the gas-phase reaction RhO2 → RhO + O was studied in CCSD(T)//PBE0-D3(BJ) (remark: not checked against measurements; a large T1 diagnostic; the program warned about an electronic state), where its reaction enthalpy at 298 K equals 447.3 kJ/mol. Within r2SCAN-D4//ωB97X-D3(BJ), the gas-phase formation of TiH₂(CH₃)Cl and HCl from TiH(CH₃)Cl₂ and H₂ by protonolysis (remark: the same calculation in ωB97M-V missed its lab check on transition metals' reaction enthalpies) is found to have a reaction enthalpy at 298 K of 207.9 kJ/mol.